## ScIn₂AlO₆ (C2/m)
HSE06+BSE results
BSE refractive index at 589 nm: 2.181

## La₂Zr₂O₇ (lanthanum zirconate) (C2/m)
HSE06+BSE results
BSE refractive index at 589 nm: 1.992

## trirutile zinc tantalate, under uniaxial strain of -3% in the [001] direction
HSE06+BSE results
BSE refractive index at 589 nm: 2.393

## Rb₄H₃Cl (Pm3̄m)
G0W0+BSE results
BSE refractive index at 589 nm: 1.702

## InNH2 (P3m1)
HSE06+BSE results
BSE refractive index at 589 nm: 2.259

## normal spinel magnesium aluminate
HSE06+BSE results
BSE refractive index at 589 nm: 1.777
experiment: refractive index = 1.72 (spinel, visible light)

## AlBN₂ (R3m), at p = 4.5 GPa
HSE06+BSE results
BSE refractive index at 589 nm: 2.257

## Cu₂ZnI₄ (I4̄2m), under uniaxial strain of +2% in the [100] direction
G0W0+BSE results
BSE refractive index at 589 nm: 2.506